Formula	Space group	System	Functional	Remark	Result
In-Ga-Zn oxide (amorphous, 3:1:1 metal atomic ratio)	-	hydroxyl's O at interstitial H (charge +1)	r2SCAN ΔSCF	a learned potential made the glass; without the cell's charged background, about 0.2 eV higher per unit of positive charge; some sites include a lasting rearrangement of the glass	avg. ΔBE(O 1s) (16 sites, vs. mean O BE of the defect-free film) 1.61 eV; lowest O 1s core-level shift among 16 sites, relative to the mean O 1s binding energy of the defect-free film 0.62 eV; O 1s core-level binding energy shift relative to the O average in the defect-free film (maximum over 16 sites) 2.04 eV
the second intermediate in the aqueous cleavage of the Si-C bond of Si(CH3)2(OH)-CH3 (a cluster model of a low-k organosilicate) by acid hydrolysis with H3O⁺	-	3 further explicit waters, etchant at 1 mol/L, dissociative path; at this point: with the bond broken and nothing in its place	B3LYP-D4/C-PCM	-	Si–C_LG distance (LG: leaving group) 3.158 Å
elementary step CHCCHCHC* + * → CCHCHC* + CH* on Ir(111)	-	-	harmonic transition-state theory on rev-vdW-DF2	this method missed its lab check on barriers; no saddle, as the path falls straight to the products	log10(kf/s⁻¹) at 200 °C 3.3; log10(kf/s⁻¹) at 300 °C 4.9; log10(kf/s⁻¹) at 400 °C 6.1; log10(k_rev/s⁻¹) at 300 °C, per site at unit coverages 0.8
SiO2/Si(001) interface	-	Si dangling bond (backed by three Si, a model of the Pb1 centre) near the interface, 0.6 Å into the Si from interface 2, total charge 0, reaction: Si-H + H′2 → Si-H′ + HH′	r2SCAN + harmonic transition-state theory	one path at one site in one model; only H's modes are counted; no tunnelling; the same calculation in HSE06 missed its lab check	hydrogen/deuterium rate ratio of the forward reaction at 125 °C 2.4; hydrogen/deuterium rate ratio of the forward reaction at 400 °C 2.2; deuterium kinetic isotope effect (kH/kD) for the backward reaction at 125 °C 2.3; deuterium kinetic isotope effect (kH/kD) for the backward reaction at 400 °C 2.2
thermal ALD of TiSi2 on Si-terminated C49-TiSi2(021) (axes a < c < b) from TiI4, then Si2H6	-	doses: 10 Pa for 2 s then 100 Pa for 10 s, with 5 s purges	a mean-field microkinetic model on rev-vdW-DF2 (worse than guessing on published processes)	this model missed its lab check; some by-products' volatility is assumed; self-limited growth	net GPC (Si, 300 °C) 2.4 atoms/nm²; net GPC (Ti, 300 °C) 1.2 atoms/nm²; net GPC (Si, 400 °C) 3.5 atoms/nm²; net GPC (Ti, 400 °C) 1.8 atoms/nm²
a-InGaZnO4 at a low density of 4.75 g/cm³	-	O atom (bonded to 1 In and 2 Ga; to 1 In, 1 Ga and 1 Zn without the defect; 1.56 Å from the defect) at an O vacancy (charge 0; the missing O was bonded to 2 Ga and 1 Zn; nearest metals Ga at 2.1 Å, Ga at 2.4 Å, Zn at 2.6 Å, In at 3.6 Å and In at 3.6 Å)	r²SCAN	not checked against measurements; a learned potential made the glass; with the core hole its sign may differ	O 1s XPS binding energy shift (initial-state approximation) referenced to the mean of all O sites in the defect-free film 0.41 eV; defect-induced initial-state shift in the O 1s binding energy of the same atom -0.22 eV
adsorbed I2 on Si-terminated NbSi2(10-12)	-	-	rev-vdW-DF2	this method missed its lab check on binding energies; some starts fell apart, so it may be short-lived	Gibbs adsorption energy within the harmonic approximation at 200 °C and 10 Pa 0.40 eV; Gibbs adsorption energy within the harmonic approximation at 300 °C and 10 Pa 0.63 eV; Gibbs adsorption energy within the harmonic approximation at 400 °C and 10 Pa 0.86 eV
the gas-phase dissociative ionization e⁻ + SiCl2(OH) → SiCl(OH) + Cl⁺ + 2 e⁻	-	-	PBE0-D3(BJ)//ωB97X-D3(BJ)	not checked against measurements	thermochemical onset at 0 K 15.84 eV
second transition state in the aqueous cleavage of the Si-F bond of Si(OH)2F-F by water (helped by HF)	-	3 further explicit waters, etchant at 1 mol/L, associative path; at this point: Si-F breaks and 4 H transfers	B3LYP-D4/C-PCM	-	Si–F_LG distance (LG: leaving group) 2.173 Å; imaginary frequency magnitude 209 1/cm
wurtzite AlN with La on 33.3% of the cation sites	-	(0001) film at +3% biaxial strain, one quasi-random Al32La16N48 cell	r²SCAN	not checked against measurements	unit-cell edge length a 3.488 Å; lattice constant c 5.268 Å
SnO2 (P42/mnm) with Br on 3.12% of the O sites (1.7×10²¹ cm⁻³)	-	periodic array of neutral dopants, at the undoped r2SCAN lattice, site symmetry m, no spin-orbit coupling	TASK on r2SCAN geometries	not checked against measurements; another form is close in energy, and other methods may prefer it	ΔEV on doping (host-core aligned) -0.015 eV; unfolded spectral weight of the valence band maximum 81 %; Br contribution to the valence band maximum 6.1 %; change in CBM energy due to doping, with the host atom cores as reference -0.077 eV; Bloch character retained by the conduction band edge 96 %; Br character at the bottom of the conduction band 1.9 %
disilicon dinitride oxide	Cmc2_1	vacant N site next to a substitutional Al impurity at the Si site, charge -1, spin 1/2, about C1 symmetry, nucleus: O with 2 Si at 1.62 to 1.65 Å, 1.65 Å from the atom with the most spin	PBEsol on HSE06 geometries	-	¹⁷O A_iso -24.3 MHz; A_dip(¹⁷O) (A∥ = A_iso + 2A_dip) -5.70 MHz; e²qQ/h for ¹⁷O -4.81 MHz; Voronoi atomic spin population ρ 0.037 electrons
reaction HCl* → Cl* + H* on Si-terminated tetragonal MoSi2(112) precovered with 4.8 Si per nm²	-	slab cell with a surface area of 1.24 nm²	optB88-vdW//rev-vdW-DF2	the same calculation in rev-vdW-DF2 missed its lab check on clean surfaces' barriers	forward activation barrier from the adsorbed reactant 0.13 eV; apparent activation barrier, referenced to the gas-phase reactant -0.25 eV; ETS(covered) − ETS(clean), both relative to the gas phase -0.20 eV
hafnium zirconate	Pc	H at an interstitial site next to a substitutional F impurity at the O site, polar orthorhombic phase, Hf and Zr in alternate (001) planes, charge -1, spin 1/2, on the O site with 1 Hf and 2 Zr at a mean 2.11 Å, about C1 symmetry, nucleus: F with 2 Hf at 2.08 to 2.68 Å, 1 H at 2.10 Å, 2 Zr at 2.15 to 2.50 Å and 1 O at 2.38 Å, part of the defect, 2.15 Å from the atom with the most spin	PBEsol on HSE06 geometries	this charge is never the stable one; in a test radical the isotropic part was over 25% off the all-electron value	Fermi contact hyperfine constant for ¹⁹F 19.6 MHz; b(¹⁹F) in A∥ = a + 2b 19.2 MHz
H interstitial in an amorphous Ga-Zn mixed oxide (Ga:Zn = 1:2 by moles of metal)	-	charge +1, hydroxyl configuration, O coordinated to Ga at 1.97 Å and Zn at 1.98 Å, second-nearest O to H at 2.01 Å	r²SCAN	a learned potential made the glass; this method's wavenumbers just missed their lab check	harmonic wavenumber of the O–H stretching mode 3499 1/cm; length of the O–H bond 0.979 Å; Bader charge on H 0.60 e
(Mg, Nb)-codoped t-ZrO2 (P42/nmc) with dopants on 3.12% and 6.25% of cation sites, respectively	-	fully relaxed, single Zr29Nb2MgO64 SQS	GGA-PBEsol	the same calculation in r2SCAN+rVV10 missed its lab check	mean static dielectric constant at fixed strain 55.2; lowest eigenvalue of the clamped static dielectric tensor 20.2; intermediate principal clamped static permittivity ε^S 69.6; highest principal component of the static clamped-strain permittivity 75.6
zinc monoxide	-	vacant Zn site, total spin moment of 2 μB in the 0 charge state and 1 μB in the -1 charge state	r²SCAN	-	ΔQ (0/-1) 0.69 amu^½ Å; maximum ionic displacement between the 0 and -1 charge states 0.06 Å
the reaction CH2CHCH2* → CH2CHCH* + H* on Al/Rh-terminated RhAl(110)	-	-	harmonic transition-state theory on r2SCAN+rVV10//rev-vdW-DF2	the same calculation in rev-vdW-DF2 missed its lab check on barriers	log10(kf/s⁻¹) at 200 °C 3.7; log10(kf/s⁻¹) at 300 °C 5.3; log10(kf/s⁻¹) at 400 °C 6.4; log10(k_rev/s⁻¹) at 300 °C, per site at unit coverages 7.9
gas-phase reaction Sc(Me-amd)Cp2 → Sc(CH3NC(CH2)NCH3)Cp + CpH	-	Me-amd: N,N'-dimethylacetamidinate	RPBE//PBE0-D3(BJ)	the same calculation in ωB97M-V missed its lab check on main-group barriers; the saddle lies below the separated products	enthalpy barrier at 298 K for one step 202.1 kJ mol⁻¹
the reaction SiN(CH3)2* + H* → HN(CH3)2* + Si* on Si-terminated PtSi(011) (axes b < a < c)	-	-	harmonic transition-state theory on optB88-vdW//rev-vdW-DF2	the same calculation in rev-vdW-DF2 missed its lab check on barriers; the saddle is only one stage's, and another may be higher; DFT didn't follow the whole path	log10 of the forward rate constant in s⁻¹ at 200 °C, per site at unit coverages -3.3; log10 of the forward rate constant in s⁻¹ at 300 °C, per site at unit coverages -0.2; log10 of the forward rate constant in s⁻¹ at 400 °C, per site at unit coverages 2.0; log10(k_rev/s⁻¹) at 300 °C, per site at unit coverages 3.7
clean Si(100)-p(2×2) surface with asymmetric dimers	-	C atom (in C2H6Pt; bonded to 3 H and Pt; one of 2 alike) of reacted Pt(MeCp)Me3 (split into C8H13Pt (on Si) and CH3 (on Si)), areal coverage of 0.85 per square nanometer	r2SCAN ΔSCF on r2SCAN+rVV10 geometries	its lab check passed, but had no case like this; other products may be lower	carbon 1s ionisation energy referred to the adsorbate-free surface's vacuum level after calibration against a single measured line 288.69 eV
bare Mo(110) slab	-	C atom (bonded to 3 H and C; one of 3 alike) of intact adsorbed (2,4-dimethylpentadienyl)(ethylcyclopentadienyl)ruthenium, areal coverage of 0.89 per square nanometer	r2SCAN on r2SCAN+rVV10 geometries	partly dissociated, with a bond stretched by over 18%	Bader atomic charge q(C) in the electronic ground state 0.02 e; CLS_max − CLS_min for C 1s over like atoms (initial state) 0.26 eV
In-Ga-Zn oxide (amorphous, 2:1:2 metal atomic ratio)	-	Ga atom (bonded to 5 O; 3.02 Å from the defect) at interstitial H (charge +1; as a hydroxyl; nearest metals In at 2.5 Å, Ga at 2.7 Å, In at 2.7 Å, In at 2.9 Å and Ga at 2.9 Å)	LAK on r2SCAN geometries	such values missed their lab check; a learned potential made the glass	⁷¹Ga C_Q -16.2 MHz
H interstitial in an amorphous In-Zn mixed oxide (In:Zn = 2:1 by moles of metal)	-	charge +1, hydroxyl O bonded to Zn at 2.08 Å and In at 2.24 and 2.25 Å, next O at 1.65 Å from H	r²SCAN	a learned potential made the glass; this method's wavenumbers just missed their lab check	harmonic wavenumber of the O–H stretching mode 2881 1/cm; length of the O–H bond 1.008 Å; Bader charge on H 0.62 e
gas-phase dissociative electron attachment e⁻ + SnMe2Br2 → SnMe2Br + Br⁻	-	-	PBE0-D3(BJ)//ωB97X-D3(BJ)	not checked against measurements	thermochemical onset at 0 K 0.20 eV
Au (fcc) sigma-9 (221)[1-10] symmetric tilt boundary containing Bi	-	areal solute density 1/0.77 nm⁻²	r²SCAN	not checked against measurements	free surface segregation energy E_seg (bulk Au substitutional reference, most stable site on either fracture surface, exothermic negative) -1.52 eV
an SnS-type monolayer of GeSe	-	at -2% strain along the armchair axis with the other axis held, relaxed from a polar start	r2SCAN+rVV10	not checked against measurements	2D membrane stress in the armchair (AC) direction (+ tensile, − compressive) -0.35 N/m; zigzag 2D stress σ_zig (positive = tensile) -0.47 N/m
interstitial H near Si3N4 on polar GaN faces	-	Si3N4 side of interface 2 between N-polar GaN(000-1) and amorphous Si3N4, depth 2.5 Å, coordinated by 1 N in the +1 charge state and 1 Si in the -1 state	HSE	one site in one model; the H stays a proton, with its electrons on the stack's own atoms; its depth differs with its charge; this method missed its lab check	defect effective U parameter centered on charge state 0 -1.62 eV
bare W(110)	-	surface W atom (bonded to 10 W, and to Si of the adsorbate; level with the adsorbate-free surface's top heavy atom) beside reacted Si(OEt)4 (split into C6H15O3Si (on W) and C2H5O (on W)), coverage 0.88 per nm²	PBEsol ΔSCF on r2SCAN+rVV10 geometries	its lab check passed, but had no case like this; other products may be lower	EB(W 4f7/2) (EF = 0, calibrated to one experimental line) 30.90 eV; binding energy offset of the tungsten 4f7/2 photoemission peak from the substrate's own peak -0.49 eV
wurtzite AlN	P63mc	interstitial C, charge -2, no free-carrier scattering, 1e20 defects/cm³	r2SCAN + T-matrix and Boltzmann transport	this method missed its lab check on dopants that give free carriers; the defect's scattering is probably a little low	defect contribution to the mean phonon scattering rate at 2 THz 1.4 ns⁻¹; defect contribution to the mean phonon scattering rate at 3 THz 8.7 ns⁻¹; defect contribution to the mean phonon scattering rate at 4 THz 36 ns⁻¹; defect contribution to the mean phonon scattering rate at 6 THz 200 ns⁻¹; defect contribution to the mean phonon scattering rate at 8 THz 150 ns⁻¹; defect contribution to the mean phonon scattering rate at 12 THz 130 ns⁻¹
dissociative electron attachment to gas-phase GeF3(NH2) yielding F⁻ and GeF2(NH2)	-	-	CCSD(T)//ωB97X-D3(BJ)	not checked against measurements	thermochemical onset at 0 K 2.16 eV
germanium	-	O at an interstitial site next to a vacancy, at the measured lattice, charge -1, spin 1/2, about Cs symmetry, nucleus: Ge with 4 Ge at 2.45 to 2.48 Å, 6.5 Å from the atom with the most spin	DD-PBE0 on HSE06 geometries	probably depends on the cell's size; sensitive to the k-mesh	Voronoi atomic spin population ρ 0.014 electrons